DFT results

At the hybrid DFT (HSE06) level, hexagonal rubidium erbium sulfide RbErS2 (P63/mmc) (on the lattice of CsErS2) shows a maximum local spin moment of 2.998 μB.

According to DFT (r2SCAN), tetragonal MnOF (P41212) (remark: not the ground state) has a maximum local spin moment of 3.517 μB.

According to mBEEF, Co2PdSiO4 (Fmm2) (-1.5% biaxial strain in the (001) plane) has a maximum local spin moment of 2.516 μB, a strain energy per atom of 3.257 meV atom⁻¹ and a direction-averaged in-plane stress σ_ip (positive for tension) of -2.335 GPa.

At the DFT (LDA) level, tetragonal neptunium nickel germanide NpNi2Ge2 (P4/mmm) (+1.5% uniaxial strain along [001], other dimensions held) shows a maximum local spin moment of 3.444 μB.

At the DFT (LDA) level, MgCrF5 (C2/c) (spins parallel) shows a maximum local spin moment of 2.678 μB.

At the hybrid DFT (HSE06) level, Ge8H24N6NiO4 (P-1) shows a maximum local spin moment of 1.690 μB.

According to DFT (r2SCAN), tetragonal manganese gold nitride Mn3AuN (P-4m2) has a maximum local spin moment of 3.439 μB.

At the HSE12s level, rhombohedral hafnium vanadium sulfide Hf2VS6 (R-3) shows a maximum local spin moment of 1.727 μB.

At the DFT (r2SCAN) level, Rb3RhO4 (I4/mmm) (-3% uniaxial strain along [100]) shows a maximum local spin moment of 0.932 μB, a strain energy per atom of 4.020 meV atom⁻¹ and a uniaxial stress (tension positive) of -2.103 GPa.

According to PBEsol+U+SOC, rhombohedral rubidium osmium fluoride RbOsF6 (R-3m) has a maximum local spin moment of 2.026 μB and a magnitude of the largest atomic orbital magnetic moment of 0.148 μB.

According to vdW-DF2, orthorhombic RuF2I2 (Cmmm) has a maximum local spin moment of 1.318 μB.

At the DFT (LDA) level, MnAlSn (P4/nmm) (spins up-up-down-down) shows a maximum local spin moment of 1.610 μB and an energy difference ΔE with respect to the FM-initialised solution of 48.61 meV per Mn atom.

According to hybrid DFT (HSE06), trigonal Sm6O6TeS2 (P-31m) has a maximum local spin moment of 4.903 μB.

According to HSE12s, Nb3Cr3C2N4 (P3m1) has a maximum local spin moment of 2.723 μB.

At the DFT (PBEsol) level, tetragonal potassium chromium oxide K3CrO8 (I-42m) shows a maximum local spin moment of 1.099 μB, a magneto-crystalline anisotropy energy per atom (positive values indicate an easy axis) of 0.002 meV atom⁻¹, a magnetocrystalline anisotropy energy density (positive for an easy axis) of 0.024 MJ/m³ and a local orbital moment on the most magnetic species of -0.029 μB.

According to LC-ωPBE, rhombohedral GdKSSe (R3m) has a maximum local spin moment of 6.825 μB.

At the DFT (LDA) level, monoclinic iron(II) pyrophosphate (Fe2P2O7) (C2/m) (+1% uniaxial strain along [010]) shows a maximum local spin moment of 3.592 μB, a strain energy per atom of 0.315 meV atom⁻¹ and a uniaxial stress (tension positive) of 0.896 GPa.

According to r2SCAN+SOC, tetragonal ErSb2O4Cl (P4/mmm) has a maximum local spin moment of 2.832 μB and a magnitude of the largest atomic orbital magnetic moment of 2.785 μB.

At the DFT (PBEsol) level, monoclinic ZnCuP2O7 (C2/c) shows a maximum local spin moment of 0.648 μB and an energy relative to the C2 ordering of -2.184 meV atom⁻¹.

At the r2SCAN+D3(BJ) level, orthorhombic calcium copper oxide CaCu3O4 (Cmmm) (-1% uniaxial strain along [010]) shows a maximum local spin moment of 0.571 μB.

At the DFT (r2SCAN) level, rhombohedral scandium cobalt tantalum oxide ScCo2TaO6 (R3) (remark: doubtful: the cells may be in different spin or electronic states, so their differences needn't come from the stated change) shows a maximum local spin moment of 2.409 μB.

According to DFT (PBEsol), tetragonal intermetallic Ce2Pt4ZnSn3 (P-4m2) (-2.25% biaxial strain in the (110) plane, other dimensions held) has a maximum local spin moment of 0.601 μB, a strain energy per atom of 18.93 meV atom⁻¹, a direction-averaged in-plane stress σ_ip (positive for tension) of -6.746 GPa, a DOS within ~0.2 eV of E_F of 2.074 states/eV per atom and a spin polarization near the Fermi level of 62.90 %.

According to DFT (LDA), cubic NbCrSrBaO6 (F-43m) (spins ferromagnetic) has a maximum local spin moment of 2.474 μB.

According to hybrid DFT (HSE06), rhombohedral rubidium praseodymium selenide RbPrSe2 (R-3m) (at 2 GPa) has a maximum local spin moment of 1.982 μB.